{"formula": "ordered LaAs0.5Sb0.5", "sg": "P6_3/mmc", "case": "neutral V(La), 32-atom cell, μ_i = μ_i(pure element)", "xc": "GGA-PBEsol", "formation energy E_f [eV]": 5.43}
{"formula": "AgInSe2", "sg": "R-3m", "case": "Sc(Ag), with 14.3% scandium", "xc": "GGA-PBEsol", "lattice parameter a [angstrom]": 3.951, "lattice parameter c [angstrom]": 19.44, "average distance from the impurity site to the 6 nearest atoms [angstrom]": 2.732, "lattice volume change on a per-atom basis [%]": 1.141}
{"formula": "Ag2CuSnSe4", "sg": "I-42m", "case": "(100) slab, film thickness 14.2 Å", "xc": "GGA-PBEsol", "workfunction [eV]": 4.97}
{"formula": "CaIr2SiGe", "sg": "I4mm", "xc": "PET-OMat-S (machine-learned potential)", "lowest q = 0 optical phonon frequency ν_opt (minus sign if imaginary) [1/cm]": 117.6}
{"formula": "La4PtZn3", "sg": "P4/mmm", "case": "neutral Pt vacancy, 32-atom cell", "xc": "HSE03", "density of states within about 0.4 eV of the Fermi energy [states/eV per atom]": 0.808}
{"formula": "Mg2BiPO6", "sg": "Cmcm", "case": "Si(Bi), site fraction 1/4", "xc": "HSE", "calculated max. energy gap near E_F [eV]": 2.838, "calculated ε(lowest unoccupied) − ε(highest occupied) [eV]": 2.838, "total magnetic moment per cell [μB]": 1, "highest spin magnetic moment among all atomic sites [μB]": 0.180}
{"formula": "LaIrAl2", "sg": "R3m", "xc": "r²SCAN", "density of states within about 0.4 eV of the Fermi energy [states/eV per atom]": 0.657}
{"formula": "TiAu2", "sg": "I4/mmm", "case": "(101) slab, film thickness 6.3 Å", "xc": "HISS", "density of states within about 0.2 eV of the Fermi energy [states/eV per atom]": 0.433, "spin polarization near the Fermi level [%]": 17.46, "highest spin magnetic moment among all atomic sites [μB]": 1.033}